An O atom (neighbours Ga at 1.84 Å (which has 3 O), Zn at 1.95 Å (4 O), In at 2.16 Å (6 O); 3.06 Å from the defect) at an O vacancy (charge 0; the missing O was bonded to 1 In, 2 Ga and 1 Zn; nearest metals Ga at 1.7 Å, Zn at 1.8 Å, In at 2.4 Å, Ga at 2.5 Å and Ga at 3.4 Å) in amorphous InGaZnO₄ with a low mass density of 5.53 g cm⁻³ was studied in r2SCAN with half a core hole (remark: such values missed their lab check; a learned potential made the glass), where its O K-edge absorption onset shift relative to the same atom without the defect equals -0.69 eV and its O K-edge XAS centroid shift vs. the same atom in the defect-free structure equals 0.13 eV.